At the PBE+D3 level, cubic cadmium sulfide (F-43m, #216) (uniaxial strain ∥ [001]: +1%) shows an E_strained − E_unstrained of 0.208 meV/atom and a uniaxial stress (+ tensile, − compressive) of 0.265 GPa.